* bixbyite In2O3 (Ia-3), Bi on In's site, on the In site with 6 O neighbours at a mean 2.19 Å, net spin 1 μB at charge +1 and 0 μB at charge 0: r2SCAN (remark: the host also self-traps holes; such barriers missed their lab check, and real ones can be far lower) classical activation energy for hole capture at charge 0, from the CC diagram 0.10 eV, activation barrier for capture of a hole at charge 0, Marcus model 0.11 eV
* 8-formula-unit SrTiO₃ perovskite supercell with 4 Ca substituted for Sr, (110)-oriented film, -2% biaxial epitaxial strain, one SQS supercell, Pm symmetry, apc ≤ bpc: LDA (remark: not checked against measurements; for one orientation of the dopants) a-axis lattice constant 3.796 Å, b lattice parameter 3.833 Å, cell length c 3.746 Å, unit-cell volume per formula unit (V/Z) 54.46 Å³
* V (vanadium) (Im-3m, no. 229), O–vacancy complex, O coordinated by 5 V: r2SCAN+rVV10 on rescaled r2SCAN geometries (remark: not checked against measurements; run without spin, though r2SCAN would give the crystal moments) Eb of interstitial O to the vacancy (no ZPE, Eb > 0 for attraction) 0.38 eV, O–vacancy binding energy (relative to interstitial O, positive for attraction, with r2SCAN ZPE correction) 0.39 eV
* rhombohedral antimony telluride (R-3m, no. 166), Pᵢ defect, growth conditions chosen to minimise the dopant's formation energy, P chemical potential 0 eV referenced to the element: r2SCAN+rVV10 with HSE06 band edges + a hydrogenic model with r2SCAN's band mass (remark: an unsure finite-size correction; a lower state may be missing; not checked against measurements) E_f(q = 0, EF = E_VBM) 1.96 eV
* low-density a-InGaZnO₄ (ρ = 5.53 g/cm³), In atom (bonded to 5 O; 3.94 Å from the defect) at an O vacancy holding one H (charge +1; as H on metal; the missing O was bonded to 1 Ga and 2 Zn; nearest metals Ga at 1.7 Å, Zn at 1.8 Å, Zn at 2.4 Å, Zn at 3.3 Å and Zn at 3.4 Å): LAK on r2SCAN geometries (remark: such values missed their lab check, which had only other elements; a learned potential made the glass) QCC C_Q for In-115 112 MHz
* W2C (P-31m), Mo migration by the vacancy mechanism, on W's site, paired with a vacancy of W: optB86b-vdW on r2SCAN geometries (remark: not checked against measurements) impurity–vacancy binding energy (positive if attractive) 0.06 eV
* GaP (gallium phosphide) (F-43m, no. 216), As replacing Ga at the coherent twin interface with (111) twin plane, rotational twin, defect charge q = 0: r2SCAN (VASP) (remark: not checked against measurements) E_seg at the site nearest the fault plane, negative for binding -0.053 eV, E_seg at the most stable site near the fault, negative for binding -0.139 eV, change in the fault energy per 1% of sites (of the Ga sites, estimated for a dilute random solution) -2.0 mJ/m²
* the aqueous cleavage of the Si-N bond of SiCl(OH)2-NHSiH3 (a cluster model of nitride with leftover Cl) by HF2⁻, 3 further explicit waters, etchant at 1 mol/L: ωB97M-V/SMD//B3LYP-D4 (remark: this method missed its lab check) electronic energy change on forming the reactant complex from the isolated reactants -54.4 kJ mol⁻¹, electronic energy of the product complex relative to the isolated reactants -126.8 kJ mol⁻¹
* wurtzite gallium nitride, Nᵢ defect, charge +2, spin 1/2, about C1 symmetry, nucleus: Ga with 4 N at 1.89 to 2.05 Å, 2.77 Å from the atom with the most spin: HSE06 (remark: the isotropic part lacks core polarization) Fermi contact term for ⁶⁹Ga 66.7 MHz, dipolar hyperfine coupling T(⁶⁹Ga) (A∥ = A_iso + 2T) 21.2 MHz
* ZrO₂:Y,F (antipolar Pbca, Y = 3.12% of cations, F = 1.56% of anions), no applied stress, one SQS realization with cell contents Zr₃₁YO₆₃F: LDA (remark: not checked against measurements) min(apc, bpc, cpc) 4.996 Å, length of the middle pseudocubic axis 5.043 Å, long-axis lattice parameter of the pseudocubic cell 5.217 Å
* SiOCH, modeled as methylated amorphous SiO₂ with 2.8 Si-CH₃ and 1.4 OH per nm², bis(tert-butylimido)bis(dimethylamido)molybdenum adsorbed, 1.45 nm² supercell, gas pressure 10 Pa: transition-state theory on HSE06-D3(BJ)//r2SCAN+rVV10 (remark: not checked against measurements; one patch of a glass that a learned potential made; the slab may have a lower form) log10 of the equilibrium fractional coverage by the intact molecule at 250 °C, ignoring reactions -5.9
* tetragonal P42/nmc phase of HfO₂ with Al (12.5% of cation sites) and Ge (6.25% of cation sites), charge-balanced by vacancies on 3.12% of the O sublattice, no applied stress, one SQS realization with cell contents Hf₂₆Al₄Ge₂O₆₂: r2SCAN+rVV10 (remark: not checked against measurements; the tetragonal cell is distorted, and is tetragonal only on average) min(apc, bpc, cpc) 4.999 Å, length of the middle pseudocubic axis 5.019 Å, long-axis lattice parameter of the pseudocubic cell 5.144 Å
* *AlH(CH₃)I → *AlH(CH₃) + *I on Al₃Ta(110) (Al-terminated): harmonic transition-state theory on optB88-vdW//rev-vdW-DF2 (remark: the same calculation in rev-vdW-DF2 missed its lab check on barriers) log10(kf/s⁻¹) at 200 °C 8.3, log10(kf/s⁻¹) at 300 °C 9.0, log10(kf/s⁻¹) at 400 °C 9.4, log₁₀(k_−1/s⁻¹), reverse step, per site with θ = 1 for each reacting adsorbate, T = 300 °C 11.2, log10 of the reactive uptake coefficient per gas-surface collision at T = 300 °C 0.0
* wurtzite aluminum nitride (P6₃mc, no. 186), Co_{Al} defect, lowest formation energy configuration for each q: r2SCAN (remark: not checked against measurements) P_min (q = 0), lowest principal value of the elastic dipole tensor Pij (P > 0 for expansion) 1.9 eV, P2 (q = 0), elastic dipole tensor eigenvalue with P1 ≤ P2 ≤ P3 (positive for expansion) 2.1 eV, highest principal component of the elastic dipole tensor, P_max (charge state 0, positive for expansion of the host) 3.2 eV
* non-crystalline HfO₂ with 6.7 surface OH groups per square nanometer, reaction O-H* + HfCp(NMe2)3 → O-Hf(C5H5)(NMe2)2* + HNMe2 (HfCp(NMe2)3 = (cyclopentadienyl)tris(dimethylamido)hafnium) at a full inhibitor layer of 2,2,6,6-tetramethyl-3,5-heptanedione (enol) (bound by Hthd + OH* → C11H19O2* + H2O; 1.7 per nm²), less one molecule per cell,, 1.19 nm² supercell, gas pressure 10 Pa: transition-state theory on r2SCAN+rVV10 (remark: not checked against measurements; one patch of a glass that a learned potential made; with estimated vibrations) Arrhenius activation energy at 250 °C, relative to the adsorbed state 0.22 eV, log10 A (s⁻¹), reaction from the adsorbed state, 250 °C 11.0, base-10 logarithm of the unimolecular rate constant from the adsorbed state in s⁻¹ at 250 °C 8.8, log10 of the back-reaction rate constant in s⁻¹ at 250 °C 10.3, log10 of the reactive uptake coefficient at 250 °C -0.6
* gas-phase reaction AsH2(NMe2) → AsH + HNMe2: ωB97M(2)//PBE0-D3(BJ) (remark: not checked against measurements) ΔH(298 K) of reaction 132.8 kJ mol⁻¹